First-principles data

yttrium iridium silicide Y2IrSi2 (#127)
functional: r2SCAN+rVV10
formation energy: -1.1 eV per atom

Mn-Au-Ga compound MnAu2Ga (#225)
functional: DFT (LDA)
formation energy: 0.0 eV per atom

palladium silicide PdSi2 (#58)
functional: DFT (LDA)
remark: doubtful: it includes the strain energy of another functional's geometry
formation energy: -0.3 eV per atom

SnPb3CGe3 (P3m1)
functional: MS-B86bl
formation energy: 0.6 eV per atom

Ba2Cd2Au4ZnAg (#21)
functional: OFR2
remark: doubtful: it includes the strain energy of another functional's geometry
formation energy: -0.5 eV per atom

Sc-Co compound Sc4Co (#87)
functional: r2SCAN+rVV10
remark: doubtful: it includes the strain energy of another functional's geometry
formation energy: -0.1 eV per atom

Ti-Co-Pt-Ga compound TiCoPtGa (#119)
functional: DFT (LDA)
formation energy: -0.7 eV per atom

Hg3CdS2Se2 (Cmm2)
functional: rSCAN
remark: doubtful: it includes the strain energy of another functional's geometry
formation energy: -0.4 eV per atom

Ti-Ga compound Ti3Ga (#223)
functional: PET-OMAD-S (machine-learned potential)
formation energy: -0.3 eV per atom

Fe-Ni-Al compound FeNi3Al4 (#123)
functional: DFT-r2SCAN
formation energy: -0.5 eV per atom

gallium nitride GaN (#136)
functional: RPA@r2SCAN
formation energy: -0.6 eV per atom
experimental value: GaN (P63mc): formation enthalpy = -37.7 kcal/mol (standard heat of formation extracted from N2 equilibrium pressure curve, equilibrium N2 pressure)

Ta-Mn-Ir-Al compound TaMnIrAl (#216)
functional: DFT-PBEsol
formation energy: -0.6 eV per atom